Simulation summary

compound & symmetry & case & functional & remark & result & measured \\
\hline
In$_3$Te$_4$ & R$\bar{3}$m & point defect $\mathrm{Al_{In}}$ (site 1 of 2), 1 out of 12 & r2SCAN+D3(BJ) & - & substitutional energy 0.18 eV & - \\
Bi$_2$CaS$_4$ & - & neutral point defect $\mathrm{V_{S}}$ (6-fold site) in a sheet, 28-site supercell & r2SCAN & doubtful & valence band maximum below the vacuum level 5.30 eV & - \\
InGa2AsSb2 & P3m1 & Se substituting for Sb (next to 1 Ga and 3 In), 1 in 8 & r2SCAN & - & mean density of states in a window of roughly ±0.4 eV centred on E$_F$ 0.147 states/eV per atom & - \\
RbAuSeS2 & C2/c & (100) surface, 12.1 Å film & HSE06 & - & γ$_{surf}$ 0.11 J/m^2 & - \\
Co$_3$Mo$_4$ & Cmmm & neutral point defect $\mathrm{C_{i}}$, 28-site supercell & r2SCAN+rVV10 & - & mean density of states in a window of roughly ±0.4 eV centred on E$_F$ 0.892 states/eV per atom & - \\
RuSn2 & I4/mcm & Mn substituting for Ru, 1 in 8 & r2SCAN & - & length of lattice vector a 6.463 Å; cell parameter along the c axis 5.699 Å; doped-site bond distance d$_{avg}$, averaged over the 10 nearest neighbours 2.864 Å; change in cell volume per atom 1.313 % & - \\
geikielite (TiMgO$_3$) & R$\bar{3}$ & - & M06-2X & - & calculated largest eigenvalue gap in the neighborhood of the Fermi level 8.777 eV; calculated ε(lowest unoccupied) − ε(highest occupied) 8.777 eV & band gap 3.7 eV (geikielite) \\
CdZnGeO4 & Cm & - & MACE-MPA-0 (machine-learned potential) & - & G$_H$ 29.67 GPa; Young's modulus E in the Hill approximation 82.97 GPa; Poisson's ratio ν$_H$ in the Hill approximation 0.398 & - \\
Sn$_2$CdMg$_3$O$_6$ & Pm & neutral point defect $\mathrm{V_{Mg}}$ (site 1 of 3), 24-atom host supercell, chemical potentials taken from the elemental phases & MS1 & doubtful: it includes the strain energy of another functional's geometry & defect formation energy 3.38 eV & - \\
Al$_3$Ga$_2$InAs$_6$ & Pmm2 & neutral point defect $\mathrm{In_{As}}$ (next to 4 Al), 24-atom host supercell, chemical potentials taken from the elemental phases & SOGGA & doubtful & defect formation energy 3.16 eV & - \\
Ti2W2Co2NiPt & Cmmm & - & r2SCAN & - & calculated density 12.85 g/cc; avg. NN distance r$_{NN}$ 2.583 Å; average bond length from Pt to its 12 closest atoms 2.707 Å; average bond length from Ni to its 12 closest atoms 2.640 Å & - \\
Bi$_2$SnBa$_2$ & Immm & - & PBEsol & - & enthalpy of formation -0.76 eV atom⁻¹ & - \\